* Ti8PdSi2Sb4 (C2), neutral Si interstitial, 30-atom cell: HISS density of states within about 0.4 eV of the Fermi level 0.450 states/eV per atom